Computed values

When the reaction Ga(C2H5)3(g) → Ga(C2H5)2* + C2H5* (dissociative adsorption; Ga(C2H5)2 goes to the Si rest atom and C2H5 to the Si adatom) at an adatom and the nearest rest atom (bare Si and bare Si) on bare Si(111)-(2×2) surface with adatoms (slab model with a 1.54 nm² lateral cell) is calculated with HSE06-D3(BJ)//r²SCAN+rVV10 (remark: r2SCAN+rVV10 missed its lab check on barriers), the ΔE‡ (from the adsorbed state) is 0.21 eV, the E_TS − E(separated reactants) is -1.29 eV and the backward reaction barrier is 1.81 eV.
We ran r²SCAN on monoclinic (P21/c) HfO2 with La on 6.25% of the cation sites and Ta on 6.25% of the cation sites (clamped to the polar phase's (001) plane at -2% biaxial strain, in its own lowest orientation, one quasi-random Hf28La2Ta2O64 cell) (remark: not checked against measurements) and found that its relative energy with respect to the ferroelectric Pca2_1 film is -30.9 meV per formula unit.
We ran PBEsol on r²SCAN geometries on interstitial Sb in TiAlN2 in I41/amd (an ordered alloy) (remark: not checked against measurements; it pushes an atom of N off its site) and found that its E_sol(Sb) vs. bulk Sb is 13.89 eV.
When the band of the bend of OH bonded to two Al (mixed with the antisymmetric Mo-F stretch of F bonded to Mo; the 7th highest in wavenumber of 7 such; one mode per cell) at the reacting site before the step O-H* + (O)2MoF4* → (O)3MoF3* + HF (earlier: MoF6 binds at O-H and loses F as HF, then the grafted group loses F as HF to another O-H) on surface-hydroxylated α-Al2O3(0001) with bridge-bonded OH at an areal density of 15.3 nm⁻² (computational cell 1.4 nm² in area) is calculated with r²SCAN+rVV10 (remark: such values missed their lab check in r2SCAN+rVV10; less sure, as it couples to atoms that were held), the harmonic frequency ω is 615 cm^-1.
When an In atom (bonded to 5 O; 3.31 Å from the defect) at interstitial H (charge -1; as a hydroxyl; nearest metals In at 2.5 Å, In at 2.6 Å, In at 2.8 Å, In at 2.9 Å and In at 3.3 Å) in amorphous In-Zn oxide (In:Zn = 1:2) is calculated with HSE06 on r²SCAN geometries (remark: such values missed their lab check, which had only other elements; a learned potential made the glass; metals trap two of the electrons, and in HSE06 such forms are almost never as stable as charge +1; includes a lasting rearrangement of the glass), the ¹¹⁵In quadrupole coupling C_Q (eQV_zz/h) is 323 MHz.
We ran r²SCAN+rVV10 on a polar orthorhombic Hf0.5Zr0.5O2(111) thin film (space group Pca2_1) with iridium (111) top and bottom electrodes shorted together (6 cation planes thick, ordered alloy, fcc Ir strained to fit the film, abrupt single-domain model, polarization counted from cubic fluorite, polarized from bottom to top, with one O vacancy just above cation plane 1 from the bottom (by its place in the cubic fluorite), on a site that is fourfold in the bulk, one per 45 Å², neutral cell, planes counted from the interface that the polarization points away from) (remark: not checked against measurements) and found that its local band energy relative to E_F in cation plane 1, with the defect minus without is 0.03 eV, its local band energy relative to E_F in cation plane 2, with the defect minus without is -0.33 eV, its local band energy relative to E_F in cation plane 3, with the defect minus without is -0.24 eV, its local band energy relative to E_F in cation plane 4, with the defect minus without is -0.15 eV, its local band energy relative to E_F in cation plane 5, with the defect minus without is -0.09 eV and its local band energy relative to E_F in cation plane 6, with the defect minus without is -0.03 eV.
We ran PBEsol with a finer k-mesh on r²SCAN+rVV10 geometries on an orthorhombic (Pca2_1) HfO2(001) ferroelectric capacitor with Ir(110) electrodes at zero bias (8 cation planes thick, fcc Ir strained to fit the film, abrupt single-domain model, polarization counted from cubic fluorite, polarized from bottom to top, with one O moved from the film's outermost layer into the electrode at the bottom interface, one per 79 Å², neutral cell) (remark: the same calculation in r2SCAN+rVV10 missed its lab check) and found that its energy cost of moving the O atom from the film into the electrode is 4.66 eV.
We ran PBEsol on HSE06 geometries on the Cu–Ge complex (Cu_i–Ge_Si) in alpha-quartz silicon(IV) oxide (charge 0, spin 1/2, about C1 symmetry, nucleus: O with 1 Si at 1.60 Å and 1 Ge at 1.81 Å, 3.2 Å from the atom with the most spin) (remark: this charge is never the stable one) and found that its isotropic hyperfine interaction with the oxygen-17 nucleus is -65.9 MHz, its axial component of the ¹⁷O hyperfine tensor, (A∥ − A_iso)/2 is -19.2 MHz, its electric quadrupole interaction constant eQV_zz/h of O-17 is -4.50 MHz and its net spin within the atom's Voronoi cell is 0.119 electrons.
When a C atom (bonded to 3 H and N) of intact adsorbed MeNH2 on a-HfO2 (6.7 OH/nm²) (adsorption density 0.84 nm⁻²) is calculated with r²SCAN on r²SCAN+rVV10 geometries (remark: one small patch, and a learned potential made the glass), the Bader effective charge of carbon in the ground state is 0.40 e, the net Bader charge of the core-ionized carbon atom, core-hole charge included is -0.76 e and the increase in the adsorbate's Bader electron population with the core hole (an overestimate of the charge transfer) is 0.13.
When an O atom (in C12H9Co2O6; bonded to C; O-C 1.14 Å; one of 2 alike) of reacted dicobalt hexacarbonyl tert-butylacetylene (split into C12H9Co2O6 (on O and Ru) and H (on Ru)) on Ru(0001), with a quarter layer of O in hcp hollows (2×2) (coverage 0.57 per nm²) is calculated with PBEsol ΔSCF on r²SCAN+rVV10 geometries (remark: its lab check passed, but had no case like this; other products may be lower), the O 1s BE (vs. E_F, one-point calibration to experiment) is 532.54 eV.
When a single V adatom on monolayer MoSe2 is calculated with r²SCAN+rVV10, the distance to the closest Se atom at the energetically most favorable site is 2.41 Å, the height h at the preferred adsorption site, above the top atom of the clean surface is 1.38 Å, the q_Bader at the most stable adsorption site is 0.92 e and the absolute Hirshfeld spin moment of the adatom at its most stable site is 3.25 Bohr magnetons.
When (La, V) co-doped rutile TiO2 with 1 La and 1 V on Ti sites in 16 formula units (lowest in energy of the configurations sampled, zero-stress P1 structure, undistorted rutile axes a ≤ b, monodomain at 0 K with strain held fixed) is calculated with PBEsol (remark: the same calculation in r2SCAN+rVV10 missed its lab check; the rutile cell is partly reconstructed; the rutile cell can't hold a distortion that may lower it; the cell is polar, so this may be a frozen ferroelectric's response; undoped rutile TiO2 comes out much too soft), the ε_r along c between E = −1 and +1 MV/cm is 217, the P_ind (1 MV/cm, c axis, stiffer polarity) is 17.61 μC/cm², the capacitive energy density on charging to 1 MV/cm along +c or −c, whichever is dielectrically stiffer is 8.65 J/cm³, the field-induced polarization at 1 MV/cm along c (softer field polarity) is 20.67 μC/cm² and the energy storage density at 1 MV/cm in the softer direction along the c axis is 10.70 J/cm³.
We ran HISS on an O vacancy near the interface of orthorhombic Hf0.5Zr0.5O2(100) on amorphous SiO2 (5.9 Å into the orthorhombic Hf0.5Zr0.5O2 from interface 1) (remark: one site in one model; the same calculation in HSE06 missed its lab check) and found that its thermodynamic transition level (+2/+1) with respect to the valence band maximum of orthorhombic Hf0.5Zr0.5O2 is 4.25 eV, its thermodynamic transition level (+1/0) with respect to the valence band maximum of orthorhombic Hf0.5Zr0.5O2 is 4.74 eV, its thermodynamic transition level (0/-1) with respect to the valence band maximum of orthorhombic Hf0.5Zr0.5O2 is 5.80 eV and its thermodynamic transition level (-1/-2) with respect to the valence band maximum of orthorhombic Hf0.5Zr0.5O2 is 5.95 eV.
When an O atom (bonded to 2 Ga and 1 Zn; 3.42 Å from the defect) at interstitial H (charge -1; as a hydroxyl; nearest metals Zn at 2.3 Å, Zn at 2.4 Å, Zn at 2.5 Å, Ga at 2.5 Å and Zn at 2.7 Å) in a-Ga-Zn-O (cation ratio Ga:Zn = 1:5) is calculated with r²SCAN (remark: not checked against measurements; a learned potential made the glass; metals trap two of the electrons, and in HSE06 such forms are almost never as stable as charge +1; includes a lasting rearrangement of the glass; without the cell's charged background, about 0.2 eV higher per unit of positive charge; with the core hole its sign may differ), the ΔE_B(O 1s, initial state) with respect to the pristine-film O average is 0.16 eV and the initial-state contribution to the O 1s binding energy shift, referenced to the same atom with no defect present is 0.03 eV.
When a Ga vacancy near the Al2O3/In0.5Ga0.5As(001) (As-terminated) interface (5.4 Å into the In0.5Ga0.5As from interface 1, the upper As-terminated (001) face of In0.5Ga0.5As against Al2O3, at a site bonded to 4 As, Fermi level at the VBM of In0.5Ga0.5As, against α-Ga) is calculated with r²SCAN (remark: one site in one model; the defect moves or rebonds away from this site; not converged with the cell's size; not checked against measurements), the formation energy, charge state 0 is 3.02 eV.
When monolayer SnSiSSe in the SnS structure (Si, Se above, Sn, S below) (structure relaxed starting from a polar configuration) is calculated with HSE06 on r²SCAN+rVV10 geometries (remark: not checked against measurements; another form is lower than the polar one), the calculated bandgap energy is 1.4 eV.
When the bond-breaking step SiBr3CH3* → SiBr3* + CH3* on the Mo/Si-terminated (110) slab of tetragonal MoSi2 is calculated with harmonic transition-state theory on RPBE//rev-vdW-DF2, the log10 of the forward rate constant in s⁻¹ at 200 °C is -4.0, the log10 of the forward rate constant in s⁻¹ at 300 °C is -0.9, the log10 of the forward rate constant in s⁻¹ at 400 °C is 1.2, the log10 of the backward rate constant in site⁻¹ s⁻¹ at 300 °C and unit coverages is 3.1 and the log10 of the probability of reaction per surface impingement from the gas at 300 °C is -12.2.
When P replacing N in β-trisilicon tetranitride (6h N site, q = -2, P in an off-site configuration) is calculated with PBEsol (partly with r²SCAN force constants) + T-matrix (remark: not checked against measurements; the defect's scattering is probably a little low; a charged defect's resonance can depend on the cell's size; this method makes the pure crystal's conductivity far too high), the lowest phonon resonance frequency (sharp or broad resonance) in the scattering phase shifts is 4.4 THz.
When Al on Zr's site next to Ta on Hf's site in HfZrO4 in Pc (polar orthorhombic phase, Hf and Zr in alternate (001) planes, charge -2, atom: Ta with 6 O at 1.98 to 2.19 Å and 1 Zr at 2.91 Å, part of the defect) is calculated with PBEsol ΔSCF on r²SCAN geometries (remark: such values missed their lab check, which had only other elements; the frozen core may make Ta's shifts 10 to 20% too large), the Ta 4f core-level binding energy shift relative to substitutional Ta on the Hf site in charge state +1 is -2.18 eV.
We ran HSE06 on O on As's site next to Si on Ga's site in zinc-blende GaAs in F-43m (charge +1, spin 1/2, about C1 symmetry, nucleus: Ga with 3 As at 2.40 to 2.42 Å, 4.14 Å from the atom with the most spin) (remark: this charge is never the stable one) and found that its net spin within the atom's Voronoi cell is 0.075 electrons, its s-projected spin magnetization within the atom's PAW sphere is 0.003 electrons, its N_p↑ − N_p↓ in the atom's PAW sphere is 0.037 electrons and its d contribution to the site's PAW-sphere spin magnetisation is 0.001 electrons.
When Ti-substituted 4H-SiC (P63mc, 6.25% of C atoms replaced, dopant density 3.0×10²¹ cm⁻³) (neutral impurity under periodic boundary conditions, cubic-like (k) site surrounded by 4 Si, site-symmetry group m (C_s), cell held at the undoped r2SCAN lattice, without spin-orbit coupling) is calculated with r²SCAN (remark: not checked against measurements; the structure may be peculiar to so small a cell; the conduction band edge is ill-defined), the doping-induced energy shift of the fourth-lowest CBM-derived level is 0.736 eV and the share of the conduction band edge spectral weight carried by its fourth-lowest sublevel is 7 %.
When the vacancy–Be complex (V_N–Be_Ga) in GaN (gallium mononitride) (defect charge +1, electron spin 1/2, point symmetry close to C_3v) is calculated with HSE06 (remark: this charge is never the stable one), the total net spin on beryllium atoms is 0.03 electrons, the total net spin on gallium atoms is 0.64 electrons and the total net spin on nitrogen atoms is 0.33 electrons.
We ran HSE06 on r²SCAN geometries on an O atom (bonded to 2 In and 1 Ga; 3.70 Å from the defect) at interstitial H (charge -1; as H on metal; nearest metals In at 1.8 Å, In at 1.9 Å, Zn at 2.7 Å, Zn at 3.0 Å and In at 3.2 Å) in amorphous InGaZnO_x (In/Ga/Zn molar ratio 2/1/1) (remark: such values missed their lab check; a learned potential made the glass; usually not the lowest form at this charge) and found that its ¹⁷O quadrupolar coupling constant C_Q is 3.86 MHz.
When the S–In complex (S_O–In_Ga) in beta-gallium sesquioxide (charge +1, spin 1/2, on the O site with 3 Ga at a mean 1.91 Å and the Ga site with 6 O at a mean 2.00 Å, about C1 symmetry, nucleus: Ga with 3 O at 1.81 to 1.83 Å and 1 S at 2.23 Å, 2.23 Å from the atom with the most spin) is calculated with PBEsol on HSE06 geometries (remark: this charge is never the stable one; the isotropic part lacks core polarization), the gallium-69 contact hyperfine constant is -31.4 MHz and the axial hyperfine coupling constant b of ⁶⁹Ga (with A∥ = a + 2b) is -1.04 MHz.